PBEsol, Reuss's bound at 300 K predicts that tetragonal NdSbTe (space group P4/nmm) has a Reuss bulk modulus at 300 K by PBEsol of 62.3 GPa. PBEsol, Reuss's bound at 300 K predicts that cubic K2Sn2O3 has a Reuss bulk modulus at 300 K by PBEsol of 21.5 GPa. PBEsol, Reuss's bound at 300 K predicts that filled skutterudite BaOs4Sb12 has a Reuss bulk modulus at 300 K by PBEsol of 104.4 GPa. PBEsol, Reuss's bound at 300 K predicts that tetragonal ZrNbSi (space group I4/mmm) has a Reuss bulk modulus at 300 K by PBEsol of 157 GPa. PBEsol, Reuss's bound at 300 K gives hexagonal InMo3Te3 (space group P6_3/m) a Reuss bulk modulus at 300 K by PBEsol of 30.1 GPa. PBEsol, Reuss's bound at 300 K predicts that tetragonal Y2ZnGe2 (space group P4/mbm) has a Reuss bulk modulus at 300 K by PBEsol of 79.1 GPa. PBEsol, Reuss's bound at 300 K predicts that orthorhombic La2Al3Ge4 (space group Cmce) has a Reuss bulk modulus at 300 K by PBEsol of 73 GPa. PBEsol, Reuss's bound at 300 K gives orthorhombic BaPd5P3 (space group Cmcm) a Reuss bulk modulus at 300 K by PBEsol of 124 GPa. PBEsol, Reuss's bound at 300 K gives rhombohedral RbDyO2 (space group R-3m) a Reuss bulk modulus at 300 K by PBEsol of 82 GPa. PBEsol, Reuss's bound at 300 K gives Zr5Tl3Sn (space group P63/mcm) a Reuss bulk modulus at 300 K by PBEsol of 100.3 GPa. PBEsol, Reuss's bound at 300 K gives tetragonal CsAgTeBr (space group P4/nmm) a Reuss bulk modulus at 300 K by PBEsol of 17.5 GPa. PBEsol, Reuss's bound at 300 K gives cubic NaBaIrH6 (space group F-43m) a Reuss bulk modulus at 300 K by PBEsol of 32 GPa. PBEsol, Reuss's bound at 300 K predicts that tetragonal Zr2TaCN2 (space group I4/mmm) has a Reuss bulk modulus at 300 K by PBEsol of 275 GPa. PBEsol, Reuss's bound at 300 K predicts that cubic Yb3Mg (space group Pm-3m) has a Reuss bulk modulus at 300 K by PBEsol of 23 GPa. PBEsol, Reuss's bound at 300 K predicts that orthorhombic Ba2Pd3Ge5 (space group Ibam) has a Reuss bulk modulus at 300 K by PBEsol of 75 GPa. PBEsol, Reuss's bound at 300 K predicts that hexagonal NaEr2Hg6 (space group P6/mmm) has a Reuss bulk modulus at 300 K by PBEsol of 52.2 GPa. PBEsol, Reuss's bound at 300 K gives orthorhombic Mo3ZnGa2B3 (space group Cmcm) a Reuss bulk modulus at 300 K by PBEsol of 206.4 GPa. PBEsol, Reuss's bound at 300 K gives rhombohedral HfNb4SnC4 (space group R-3m) a Reuss bulk modulus at 300 K by PBEsol of 214 GPa. PBEsol, Reuss's bound at 300 K gives Sc2BN (space group Cmcm) a Reuss bulk modulus at 300 K by PBEsol of 159 GPa. PBEsol, Reuss's bound at 300 K gives rhombohedral Ti2CN (space group R-3m) a Reuss bulk modulus at 300 K by PBEsol of 274 GPa.